grain-boundary self-diffusion of Al along the Σ5 (210)[001] STGB in fcc Al
functional: RPBE
remark: the same calculation in r2SCAN missed its lab check; may depend on the cell's width
E$_m$(Al_i) along [1$\bar{2}$0], self-interstitial: 0.55 eV